First-principles data

monoclinic AgSn2SbSe4 [C2/m, monoclinic] by HSEsol → magnetization M 0.0 μB/atom
CaRuO3 [Pnma] by r²SCAN → magnetization M 0.4 μB/atom
CdV2O4 [Fd-3m] by GGA-PBE → magnetization M 0.0 μB/atom
rhombohedral HgPdCl6 [R-3, rhombohedral] by r2SCAN+rVV10 → magnetization M 0.0 μB/atom
HfSnO4 [P-4m2] by HSE → magnetization M 0.0 μB/atom
monoclinic RbKCrCl4 [P21, monoclinic] by r2SCAN+rVV10 → magnetization M 0.0 μB/atom
cubic PtSbAs [P213, cubic] by GGA-PBE → magnetization M 0.0 μB/atom
tetragonal BaAgF4 [I4/mcm, tetragonal] by r²SCAN → magnetization M 0.0 μB/atom
PrPd3O4 [Pm-3n] by GGA-PBE (remark: 4f moments left out) → magnetization M 0.0 μB/atom
hexagonal Cs2KPdAu [P63/mmc, hexagonal] by GGA-PBE → magnetization M 0.0 μB/atom
orthorhombic SrGa3 [Cmcm, orthorhombic] by r2SCAN+rVV10 → magnetization M 0.0 μB/atom
tetragonal Cs2PtO2 [I4/mmm, tetragonal] by r2SCAN+rVV10 → magnetization M 0.0 μB/atom
tetragonal FeCoPt2 [P4/mmm, tetragonal] by r2SCAN+rVV10 → magnetization M 1.5 μB/atom
orthorhombic MnCrF7 [Imma, orthorhombic] by r2SCAN+U (remark: the magnetic order is undecided) → magnetization M 0.3 μB/atom
Ba3Yb2O5Te [P4/mmm] by r²SCAN → magnetization M 0.0 μB/atom
Bi2TaO5F [Cm] by HSE → magnetization M 0.0 μB/atom